Calculated properties

| Compound | Space group | Theory | Result |
|---|---|---|---|
| monoclinic Ni-Rh-Ga compound Ni2Rh6Ga | C2/c, #15 | r2SCAN meta-GGA | site moments (Ni) 0.92 μB |
| Y6NiAs2 | P-62m | r2SCAN meta-GGA | site moments (Ni) 0.22 μB |
| monoclinic thallium lanthanum cerium sulfide Tl3La2CeS6 | C2/m, #12 | r2SCAN+rVV10 | site moments (Ce) 0.99 μB |
| rhombohedral Hf-Ti-Fe compound Hf3TiFe8 | R3m, #160 | r2SCAN meta-GGA | site moments (Ti) -1.17 μB |
| monoclinic rubidium plutonium titanium chloride RbPuTiCl6 | C2/c, #15 | r2SCAN+U+rVV10 | site moments (Pu) 4.79 μB; site moments (Ti) 1.49 μB |
| rhombohedral Cs2Eu(CO3)2 | R-3m, #166 | r2SCAN meta-GGA | site moments (Eu) 6.75 μB |
| hexagonal Sc-Pd-In compound Sc6PdIn2 | P-62m, #189 | r2SCAN meta-GGA | site moments (Pd) 0.07 μB; site moments (In) -0.06 μB |
| trigonal Ce2AgO2S2 | P-3m1, #164 | r2SCAN meta-GGA | site moments (Ce) 0.51 μB; site moments (O) -0.03 μB |
| Ni2MnAl | Fm-3m | r2SCAN meta-GGA | site moments (Ni) 0.61 μB; site moments (Mn) 3.63 μB; site moments (Al) -0.04 μB |
| tetragonal Ni-Ru-Pt compound Ni2RuPt | I-4m2, #119 | r2SCAN meta-GGA | site moments (Ru) 0.49 μB; site moments (Pt) 0.11 μB |
| monoclinic lithium europium vanadium fluoride LiEuVF6 | C2/c, #15 | r2SCAN+U | site moments (Eu) 6.44 μB; site moments (V) 1.82 μB |
| monoclinic potassium lithium nickel oxide K3LiNiO4 | C2/c, #15 | r2SCAN+U | site moments (Ni) 1.04 μB |
| Fe3Sn | I4/mmm | r2SCAN meta-GGA | site moments (Sn) -0.07 μB |
| monoclinic silver lead gold bromide Ag2PbAuBr8 | P2/m, #10 | r2SCAN+rVV10 | site moments (Ag) 0.16 μB; site moments (Au) 0.08 μB |
| tetragonal Hf-Ni-Rh-Zn compound HfNiRh4Zn2 | P4/mmm, #123 | r2SCAN meta-GGA | site moments (Hf) -0.07 μB; site moments (Ni) 1.17 μB; site moments (Rh) 0.35 μB |
| Li2Sc2PaSe6 | C2/m | r2SCAN meta-GGA | site moments (Pa) 0.95 μB |